formula & space group & system & theory & remark & free-to-bound emission linewidth at room temperature (electron capture in charge state -1) [eV] \\
\hline
InAlP$_2$ & P$\bar{4}$m2 & Cu$_{In}$ defect & DFT-HSE06 & this method missed its lab check on levels & 0.24 \\